DFT results

When Mg2CdSe3 [Cc, #9] is calculated with r²SCAN, the theoretical density is 4.07 g cm⁻³, the energy above the lowest-energy combination of other phases is 4 meV atom⁻¹ and the cohesive energy per atom is 3.24 eV/atom.
When cadmium orthostannate [Pbam, #55] is calculated with r²SCAN, the theoretical density is 7.62 g cm⁻³, the energy above the lowest-energy combination of other phases is -16 meV atom⁻¹ and the cohesive energy per atom is 3.94 eV/atom.
When Pb3SnTe4 [R3m] is calculated with r2SCAN+rVV10, the theoretical density is 7.68 g cm⁻³, the energy above the lowest-energy combination of other phases is 4 meV atom⁻¹ and the cohesive energy per atom is 3.28 eV/atom.
We ran r²SCAN on KLiS [P4/nmm] and found that its theoretical density is 2.01 g cm⁻³, its energy above the lowest-energy combination of other phases is -41 meV atom⁻¹ and its cohesive energy per atom is 3.22 eV/atom.
We ran r²SCAN on praseodymium oxysulfide [P-3m1, #164] and found that its theoretical density is 5.97 g cm⁻³ and its energy above the lowest-energy combination of other phases is -128 meV atom⁻¹. Experiment gives it a density of 6.16 g/cm³ (hexagonal).
When TaAl2 [I41/amd] is calculated with r²SCAN, the theoretical density is 8.16 g cm⁻³, the energy above the lowest-energy combination of other phases is 87 meV atom⁻¹, the cohesive energy per atom is 5.32 eV/atom and the DOS at the Fermi level is 0.307 per eV per atom.
When Cu3ZnV4O14 [P1, #1] is calculated with r2SCAN+U, the theoretical density is 3.87 g cm⁻³ and the energy above the lowest-energy combination of other phases is 1 meV atom⁻¹.
When Ba3WN4 [Pbca, #61] is calculated with r²SCAN, the theoretical density is 6.24 g cm⁻³, the energy above the lowest-energy combination of other phases is -193 meV atom⁻¹ and the cohesive energy per atom is 5.29 eV/atom.
We ran r²SCAN on GeNb2O6 [C2/c, #15] and found that its theoretical density is 5.17 g cm⁻³, its energy above the lowest-energy combination of other phases is 23 meV atom⁻¹ and its cohesive energy per atom is 6.28 eV/atom.
When Mg2RuSn [F-43m, #216] is calculated with r²SCAN, the theoretical density is 6.42 g cm⁻³, the energy above the lowest-energy combination of other phases is 157 meV atom⁻¹, the cohesive energy per atom is 3.29 eV/atom and the DOS at the Fermi level is 0.59 per eV per atom.
When SrGdBi [I4/mmm, #139] is calculated with r2SCAN+rVV10, the theoretical density is 7.26 g cm⁻³, the energy above the lowest-energy combination of other phases is 9 meV atom⁻¹, the cohesive energy per atom is 3.82 eV/atom and the DOS at the Fermi level is 0.53 per eV per atom.
We ran r2SCAN+rVV10 on chalcopyrite-type zinc silicon phosphide and found that its theoretical density is 3.44 g cm⁻³, its energy above the lowest-energy combination of other phases is -161 meV atom⁻¹ and its cohesive energy per atom is 3.79 eV/atom. Experimentally, ZnSiP2 (I-42d) has a density of 3.39 g/cm³ (X-ray).